When an O atom (bonded to 1 In, 1 Ga and 1 Zn at 1.82 to 2.11 Å) (the higher in coupling of 2 such) in underdense amorphous InGaZnO4 of density 5.24 g/cm³ (no defects, quench #1) is calculated with HSE06 on r2SCAN geometries (remark: such values missed their lab check; a learned potential made the glass), the ¹⁷O quadrupole coupling C_Q (eQV_zz/h) is 5.00 MHz.
We ran rev-vdW-DF2 on r2SCAN+rVV10 geometries on one Cu atom on free-standing graphene with a six-atom hole (one ring) whose 6 rim atoms are replaced by N (remark: the same calculation in r2SCAN+rVV10 missed its lab check) and found that its binding energy at the most stable site, relative to the free atom (positive = bound) is 3.36 eV and its most favourable site energy, adatom on the perfect sheet taken as zero is -2.98 eV.
We ran r2SCAN with HSE06 band edges + a polaron self-interaction correction on Y at the Zr position (Y_Zr) in orthorhombic ZrO2 [Pca2_1, #29] (remark: the carriers may be the host's own; a charge may not be stable; less sure for a partly filled d or f shell; the host's gap may be too narrow; the carriers probably lie mostly on the host's atoms; this method missed its lab check) and found that its (0/+) charge transition level above the VBM is 0.67 eV and its (0/+) charge transition level below the CBM is 4.83 eV.
We ran transition-state theory on ωB97M-V//r2SCAN+rVV10 on the reaction O-H* + Hf(OtBu)4 → O-Hf(OtBu)3* + tBuOH (Hf(OtBu)4 = tetrakis(tert-butoxo)hafnium) on a-Al2O3 with an OH site density of 7.2 sites/nm² (A = 2.22 nm², P = 10 Pa) (remark: r2SCAN+rVV10 missed its lab check on sticking probabilities; an approximate top, which may be no true saddle; one patch of a glass that a learned potential made; other bonds change too; the slab has a lower form) and found that its log10 of the reverse rate constant in s⁻¹ at 250 °C is 9.6 and its log10 of the reaction probability per surface collision at 250 °C is 0.0.
When titanium-doped ZrO2, monoclinic P21/c polymorph, 6.25% cation-site doping (epitaxially strained to the (111) plane of the polar phase at +1% biaxial strain, in its own lowest-energy orientation, single Zr30Ti2O64 SQS) is calculated with r2SCAN+rVV10 (remark: not checked against measurements), the smallest pseudocubic lattice constant is 4.935 Å, the pseudocubic lattice parameter bpc, with apc ≤ bpc ≤ cpc is 5.093 Å and the largest pseudocubic lattice parameter is 5.299 Å.
When the aqueous cleavage of the B-O bond of [B(OH)F2-OSiH3]⁻ (a cluster model of borosilicate glass) by HF with H3O⁺ (3 further explicit waters, etchant at 1 mol/L, its parts already together, dissociative path) is calculated with r2SCAN-D4/SMD//B3LYP-D4 (remark: this method missed its lab check; the change with temperature is unreliable), the per-bond log10 TST rate (rate in s⁻¹) for 1 M preassociated etchant at T = 80 °C is 6.0.
When the gas-phase reaction Ga(iBu)Cl2 → GaCl2 + iBu is calculated with ωB97M(2)//PBE0-D3(BJ) (remark: not checked against measurements), the bond dissociation enthalpy (BDE) at 298 K is 311.6 kJ/mol.
We ran rev-vdW-DF2 on a single Ir-for-Ni substitution 2.1 Å under the mixed Al–Ni termination of NiAl(110) (remark: this method missed its lab check on pure metals) and found that its incorporation energy of Ir in place of Ni with respect to crystalline Ir and ferromagnetic crystalline Ni is -0.40 eV and its energy of the impurity at this site relative to the same kind of site 4.2 Å deep (negative means more stable here) is -0.02 eV.
When the Ge PKA in cubic SiGe [F-43m, #216] (PKA bonded to 4 Si, 144-atom supercell, T = 0 K, recoil about 3° off [111] and 68° from the direction to a bonded neighbor, impact parameter 2.1 Å with the Si atom 4.1 Å ahead, single trajectory at a PKA energy of 13.1 eV) is calculated with r2SCAN meta-GGA (remark: not checked against measurements), the trajectory maximum of E_pot − E_pot(perfect crystal) is 10.65 eV.
We ran transition-state theory on optB88-vdW//r2SCAN+rVV10 on Mo(CO)6 adsorbed on a full inhibitor layer of butyl(dimethylamino)dimethylsilane (bound by SiMe2(nBu)(NMe2) + H* → SiC6H15* + C2H7N; 2.1 per nm²), less one molecule per cell, on a-SiO2 with an OH site density of 4.1 sites/nm² (A = 1.45 nm², P = 10 Pa) (remark: not checked against measurements; one patch of a glass that a learned potential made; the slab has a lower form; with estimated vibrations) and found that its log10(equilibrium coverage) of the molecularly adsorbed species at 250 °C, as a fraction of sites and with reactions neglected is -6.0.
When thermal ALD of Al3Ti on Al-terminated Al3Ti(110) from Ti(N(CH3)2)4, then Al(N(CH3)2)3, then H2 (doses: 10 Pa for 2 s then 100 Pa for 10 s then 100 Pa for 10 s, with 5 s purges) is calculated with a mean-field microkinetic model on r2SCAN+rVV10//rev-vdW-DF2 (worse than guessing on published processes) (remark: this model missed its lab check; the model has no sink for the precursor's carbon, so any that stays limits growth; saturation is unsure, as dense layers rebuild the surface; no growth of Al3Ti, with solid TiN favoured; that may be false, as this functional puts deposition too far uphill; not yet steady), the net Al atom uptake per ALD cycle at 300 °C is 0.00 atoms/nm² and the net Ti atom uptake per ALD cycle at 300 °C is 0.083 atoms/nm².
When an In atom (neighbours O at 2.04, 2.06, 2.14, 2.28 and 2.30 Å; nearest metal Ga at 3.29 Å; 5.08 Å from the defect) at an O vacancy (charge +1; the missing O was bonded to 1 In and 2 Ga; nearest metals Ga at 2.1 Å, Ga at 2.5 Å, In at 2.6 Å, In at 3.3 Å and Ga at 3.3 Å) in non-crystalline In-Ga oxide of metal composition In:Ga = 2:1 is calculated with LAK on r2SCAN geometries (remark: not checked against measurements; a learned potential made the glass; it may ionize in a larger cell; the isotropic part lacks core polarization; this form is never the stable one in HSE06), the A_iso(¹¹⁵In) is 223 MHz, the ¹¹⁵In HFCC (smallest-magnitude principal component) is 219 MHz, the ¹¹⁵In hyperfine interaction along the principal axis of second-strongest coupling is 220 MHz and the ¹¹⁵In HFCC (largest-magnitude principal component) is 231 MHz.